DFT results

DFT (PBEsol) gives InBPAs (P3m1) a ΔEf of 0.14 eV atom⁻¹.